Crystal  Space group  System  Method  Remark  Result
MgCdZn2O4  #160  (11-20) plane strained biaxially by +3%, remaining dimensions unchanged  r2SCAN  -  hole conductivity effective mass (directional harmonic mean) 0.704 m_0; E(ε) − E(0) 20.28 meV per atom; mean in-plane stress (negative in compression) 8.049 GPa
CdHgZn2S4  #39  -  r2SCAN  -  hole conductivity effective mass (directional harmonic mean) 0.328 m_0; relative energy vs. I-4 ordering 4.409 meV per atom
Al2TeSe  #187  -  PBEsol+D3  -  hole conductivity effective mass (directional harmonic mean) 0.351 m_0
CsAg2AuS2  #15  at the lattice parameters of RbAg2AuS2  PBEsol  -  hole conductivity effective mass (directional harmonic mean) 0.445 m_0
CuGaSiTe4  #82  at the lattice parameters of CuInSiTe4  WC  doubtful  hole conductivity effective mass (directional harmonic mean) 0.417 m_0
Hf4N2O5  #108  -  PBEsol  -  hole conductivity effective mass (directional harmonic mean) 1.706 m_0; polycrystalline shear modulus in the Voigt-Reuss-Hill approximation 119.2 GPa; Young's modulus E in the Hill approximation 306.2 GPa; C11 452.5 GPa; C12 137.9 GPa; C13 128.7 GPa
Tl2MnSiSe4  #121  -  r²SCAN+rVV10  doubtful  hole conductivity effective mass (directional harmonic mean) 0.749 m_0
BaSrCu2S2F2  #99  -  LDA  doubtful  hole conductivity effective mass (directional harmonic mean) 0.806 m_0